Calculations on Ta6NiPt in Pm-3, cubic with PET-OMat-S (machine-learned potential) yield a polycrystalline longitudinal sound velocity of 4.355 km s⁻¹, a transverse wave speed cT in a polycrystalline solid of 2.233 km s⁻¹ and a ΘD (elastic) of 289.7 K. With SevenNet-l3i5 (machine-learned potential), we obtain for TlYbF3 in Pm-3m, cubic a polycrystalline longitudinal sound velocity of 3.415 km s⁻¹, a transverse wave speed cT in a polycrystalline solid of 1.903 km s⁻¹ and a ΘD (elastic) of 242.0 K. Calculations on NbFe2 in Fd-3m with PET-OMat-S (machine-learned potential) yield a polycrystalline longitudinal sound velocity of 5.074 km s⁻¹, a transverse wave speed cT in a polycrystalline solid of 2.657 km s⁻¹ and a ΘD (elastic) of 374.2 K. Calculations on Ag7Ge in Fm-3m, cubic with GFN1-xTB (tight binding) yield a polycrystalline longitudinal sound velocity of 3.787 km s⁻¹, a transverse wave speed cT in a polycrystalline solid of 1.407 km s⁻¹ and a ΘD (elastic) of 179.3 K. Calculations on UBi2 in Pnma, orthorhombic with DFT (PBEsol) yield a polycrystalline longitudinal sound velocity of 2.913 km s⁻¹, a transverse wave speed cT in a polycrystalline solid of 1.544 km s⁻¹ and a ΘD (elastic) of 167.6 K. Calculations on ZrIr7 in Fm-3m, cubic with GFN1-xTB (tight binding) yield a polycrystalline longitudinal sound velocity of 4.068 km s⁻¹, a transverse wave speed cT in a polycrystalline solid of 2.284 km s⁻¹ and a ΘD (elastic) of 297.6 K. Calculations on Al4PAs3 in Amm2, orthorhombic with r2SCAN meta-GGA yield a polycrystalline longitudinal sound velocity of 6.477 km s⁻¹, a transverse wave speed cT in a polycrystalline solid of 3.716 km s⁻¹ and a ΘD (elastic) of 437.0 K. Calculations on antiperovskite Sr3SnO with AM05 yield a polycrystalline longitudinal sound velocity of 4.441 km s⁻¹, a transverse wave speed cT in a polycrystalline solid of 2.770 km s⁻¹ and a ΘD (elastic) of 303.5 K.